First-principles data

## HfTaC2 (R-3m, No. 166)
TPSS results
average volume per atom: 11.8 A^3/atom